Within r²SCAN+rVV10, CoCp2 adsorbed on fluorinated bixbyite In2O3(111), with 3.4 bridging F per nm² (coverage 0.56 per nm², intact) (remark: a self-trapped state could be lower; the gap nearly closes, so it's sensitive to the cell and method; a bond of the surface opens) is found to have a shortest nonbonded H···In distance between adsorbate H and surface In of 2.92 Å, a largest change in Co-C bond length on adsorption of -0.108 Å and a largest Δr(C–C) upon adsorption of 0.023 Å.